First-principles data

Task: estimate the r2SCAN+rVV10 result for a free-standing Hf₀.₅Zr₀.₅O₂ slab (parent phase: monoclinic P21/c, orientation: (-111), cation layers: 5) (hafnium planes alternating with zirconium planes, each surface having 1 oxygen atom(s) per 44 Å² cell replaced with 2 chlorine atoms apiece) (remark: not checked against measurements).
Answer: cation interlayer relaxation Δd_1,2 vs. bulk (counted from the higher-E_vac surface) -0.4 %, cation interlayer relaxation Δd_2,3 vs. bulk (counted from the higher-E_vac surface) 0.3 %, cation interlayer relaxation Δd_3,4 vs. bulk (counted from the higher-E_vac surface) 0.3 % and cation interlayer relaxation Δd_4,5 vs. bulk (counted from the higher-E_vac surface) -0.7 %

Q: What does r2SCAN+rVV10 give for a free-standing (100) slab of nonpolar orthorhombic (Pbcn) ZrO₂ with 6 cation layers (indexed with a = 5.0 Å, b = 5.6 Å, c = 5.2 Å, no adsorbates) (remark: this method missed its lab check; the Pbcn crystal isn't quite a minimum; it may have no barrier to the lower form; only metastable)?
A: The cation interlayer relaxation Δd_1,2 vs. bulk (counted from the higher-E_vac surface) is 6.9 %, the cation interlayer relaxation Δd_2,3 vs. bulk (counted from the higher-E_vac surface) is 3.1 %, the cation interlayer relaxation Δd_3,4 vs. bulk (counted from the higher-E_vac surface) is -6.8 %, the cation interlayer relaxation Δd_4,5 vs. bulk (counted from the higher-E_vac surface) is 4.2 % and the cation interlayer relaxation Δd_5,6 vs. bulk (counted from the higher-E_vac surface) is -12.3 %.

Task: estimate the r2SCAN+rVV10 result for a Pca2_1 HfO₂ (101) slab in vacuum (8 cation layers) (polar axis: c, cell area: 36 Å², adsorbed H₂O: 2 per face, H⁺ moved from positive to negative face: 1) (remark: not checked against measurements).
Answer: relaxation of the metal-layer spacing d_1,2 compared with the bulk crystal (first layer on the positive side of the polarization) -4.6 %, relaxation of the metal-layer spacing d_2,3 compared with the bulk crystal (first layer on the positive side of the polarization) 2.4 %, relaxation of the metal-layer spacing d_3,4 compared with the bulk crystal (first layer on the positive side of the polarization) -1.0 %, relaxation of the metal-layer spacing d_4,5 compared with the bulk crystal (first layer on the positive side of the polarization) 0.5 %, relaxation of the metal-layer spacing d_5,6 compared with the bulk crystal (first layer on the positive side of the polarization) -0.4 % and relaxation of the metal-layer spacing d_6,7 compared with the bulk crystal (first layer on the positive side of the polarization) 0.6 %